Computed values

r2SCAN ΔSCF on r2SCAN+rVV10 geometries run on hydroxylated α-cristobalite SiO2(101) (single silanols, 4.9 OH/nm²), C atom (in C6H18HfMgN3O; bonded to 3 H and N; one of 6 alike) of the adsorbed product of the step Mg-O-H* + Hf(NMe2)4 → Mg-O-Hf(NMe2)3* + HNMe2 (earlier: MgCp2 binds at O-H and loses Cp as CpH, then H2O replaces the grafted group's Cp with OH, releasing CpH), adsorbate coverage of 0.61 per nm² (remark: not checked against measurements; the product may have lower forms) finished: ΔEB(C 1s) vs. C bonded to 3 H and 1 N in Hf(NMe2)4(g) = 0.45 eV, C 1s core-level shift in the initial-state approximation, referenced to C bonded to 3 H and N in gas-phase Hf[N(CH3)2]4 = 0.81 eV, electronic relaxation contribution to the carbon 1s core-electron binding energy shift relative to C bound to 3 H and N in gas-phase Hf[N(CH3)2]4 = -0.36 eV
r2SCAN ΔSCF on r2SCAN+rVV10 geometries run on bare (0001)-oriented ruthenium surface, C atom (bonded to 2 H, N and C; one of 3 alike) of intact adsorbed NEt3, adsorbate coverage of 0.99 per nm² (remark: not checked against measurements) finished: core-level C 1s binding-energy shift (relative to C bonded to 2 H, N and C in gaseous NEt3, after adding the adsorbate-free surface's work function) = -0.24 eV, initial-state part of the C 1s shift (relative to C bonded to 2 H, N and C in gaseous NEt3, after adding the adsorbate-free surface's work function) = 2.13 eV, final-state (screening) part of the C 1s shift (relative to C bonded to 2 H, N and C in gaseous NEt3, after adding the adsorbate-free surface's work function) = -2.37 eV
HSE06 ΔSCF on r2SCAN+rVV10 geometries run on bare monoclinic HfO2(-111), C atom (in C4H12NSi; bonded to N and 3 C) of reacted SiH2(NHtBu)2 (split into C4H12NSi (on Hf and O) and C4H10N (on Hf)), coverage 0.76 per nm² (remark: not checked against measurements; other products may be lower) finished: core-level C 1s binding-energy shift (relative to C bonded to N and 3 C in gaseous SiH2(NHtBu)2) = 0.56 eV